- bare GaAs(110), surface As atom (bonded to 2 Ga, and to O of the adsorbate; 1.3 Å above the adsorbate-free surface's top heavy atom) beside intact adsorbed O3, coverage 0.74 per nm²: PBEsol ΔSCF on r²SCAN+rVV10 geometries (remark: its lab check passed, but had no case like this; its calibration, in a metal, may not carry over; at best metastable, as a reacted form is lower; a bond of the surface opens) As 3d5/2 core-level binding energy (CLBE, from the surface's pre-adsorption vacuum level, aligned to one measured peak) 46.43 eV